Relaxed structures from a DFT study of the reaction AsH3(g) → AsH2* + H* (dissociative adsorption; AsH2 goes to the Ga atom and H to the As atom) at two bonded surface atoms (bare Ga and bare As) on clean GaAs(110), strained by +3.0% in its plane

They can include metastable forms and reference structures, such as a clean host or a free molecule. Learned potentials proposed many of the starting structures, and made any amorphous part.

A slab (As31Ga30H15), relaxed in r2SCAN+rVV10 with the first 24 atoms held:
76
Lattice="12.34 0 0 0 11.6343 0 0 0 25" pbc="T T F"
H 0 0.541 6.032
H 4.113 0.541 6.032
H 8.227 0.541 6.032
H 2.057 3.846 6
H 6.17 3.846 6
H 10.283 3.846 6
H 0 6.358 6.032
H 4.113 6.358 6.032
H 8.227 6.358 6.032
H 2.057 9.663 6
H 6.17 9.663 6
H 10.283 9.663 6
As 0 1.454 7.26
As 4.113 1.454 7.26
As 8.227 1.454 7.26
Ga 2.057 2.909 7.26
Ga 6.17 2.909 7.26
Ga 10.283 2.909 7.26
As 0 7.271 7.26
As 4.113 7.271 7.26
As 8.227 7.271 7.26
Ga 2.057 8.726 7.26
Ga 6.17 8.726 7.26
Ga 10.283 8.726 7.26
As 6.17 4.306 9.247
Ga 0 5.73 9.195
Ga 4.117 5.73 9.194
Ga 8.223 5.731 9.194
As 2.056 10.126 9.249
As 6.17 10.129 9.249
As 10.284 10.126 9.249
Ga 0 11.55 9.197
Ga 4.112 11.552 9.198
Ga 8.228 11.552 9.199
As 2.057 4.309 9.251
As 10.283 4.309 9.251
As 0.001 1.383 11.184
As 4.114 1.385 11.184
As 8.226 1.386 11.184
Ga 2.058 2.817 11.193
Ga 6.17 2.818 11.189
Ga 10.283 2.817 11.193
As -0.001 7.196 11.181
As 4.115 7.201 11.179
As 8.225 7.2 11.18
Ga 2.055 8.63 11.187
Ga 6.17 8.639 11.192
Ga 10.283 8.63 11.188
As 6.17 4.311 13.147
As 2.061 4.33 13.171
As 10.279 4.33 13.17
Ga 0 5.744 13.207
Ga 4.129 5.742 13.197
Ga 8.212 5.742 13.2
As 2.06 10.147 13.156
As 6.171 10.166 13.161
As 10.28 10.151 13.156
Ga 0.001 11.561 13.206
Ga 4.109 11.582 13.217
Ga 8.231 11.586 13.22
Ga 2.051 8.242 14.649
Ga 10.294 8.245 14.649
Ga 6.172 8.256 14.644
Ga 2.056 2.412 14.661
Ga 10.281 2.413 14.662
Ga 6.165 2.542 14.836
As 4.101 1.24 15.305
As 8.234 1.246 15.309
As 12.339 1.243 15.299
As 0.001 7.063 15.302
As 4.119 7.077 15.286
As 8.227 7.081 15.285
As 6.128 3.899 17.073
H 7.184 4.917 17.402
H 4.919 4.698 17.466
H 6.243 3.041 18.303

A slab (As31Ga30H15), relaxed in r2SCAN+rVV10 with the first 24 atoms held:
76
Lattice="12.34 0 0 0 11.6343 0 0 0 25" pbc="T T F"
H 0 0.541 6.032
H 4.113 0.541 6.032
H 8.227 0.541 6.032
H 2.057 3.846 6
H 6.17 3.846 6
H 10.283 3.846 6
H 0 6.358 6.032
H 4.113 6.358 6.032
H 8.227 6.358 6.032
H 2.057 9.663 6
H 6.17 9.663 6
H 10.283 9.663 6
As 0 1.454 7.26
As 4.113 1.454 7.26
As 8.227 1.454 7.26
Ga 2.057 2.909 7.26
Ga 6.17 2.909 7.26
Ga 10.283 2.909 7.26
As 0 7.271 7.26
As 4.113 7.271 7.26
As 8.227 7.271 7.26
Ga 2.057 8.726 7.26
Ga 6.17 8.726 7.26
Ga 10.283 8.726 7.26
As 6.17 4.309 9.246
Ga 0 5.732 9.196
Ga 4.114 5.732 9.195
Ga 8.226 5.732 9.195
As 2.056 10.126 9.249
As 6.17 10.128 9.25
As 10.284 10.127 9.25
Ga 4.113 11.55 9.196
Ga 0 11.55 9.197
Ga 8.228 11.55 9.198
As 2.057 4.31 9.251
As 10.283 4.309 9.25
As 0.001 1.383 11.184
As 4.114 1.382 11.182
As 8.228 1.383 11.184
Ga 2.059 2.816 11.192
Ga 6.17 2.812 11.181
Ga 10.284 2.817 11.192
As -0.001 7.2 11.183
As 4.114 7.203 11.181
As 8.226 7.201 11.181
Ga 2.056 8.633 11.19
Ga 6.171 8.638 11.193
Ga 10.282 8.636 11.192
As 6.17 4.324 13.138
As 2.06 4.332 13.167
As 10.283 4.333 13.165
Ga 0.002 5.749 13.208
Ga 4.122 5.748 13.203
Ga 8.221 5.749 13.205
As 2.059 10.148 13.161
As 6.172 10.157 13.165
As 10.279 10.154 13.165
Ga 0 11.566 13.21
Ga 4.111 11.575 13.215
Ga 8.226 11.585 13.224
Ga 2.057 2.417 14.657
Ga 10.283 2.421 14.66
Ga 6.161 2.482 14.732
Ga 2.057 8.238 14.653
Ga 6.178 8.245 14.652
Ga 10.289 8.239 14.652
As 0 1.249 15.302
As 4.109 1.246 15.305
As 8.226 1.262 15.315
As 0.003 7.064 15.302
As 4.122 7.071 15.295
As 8.23 7.068 15.298
H 6.339 4.206 16.203
H 4.409 3.966 17.205
As 5.809 4.358 17.634
H 6.162 2.916 17.966
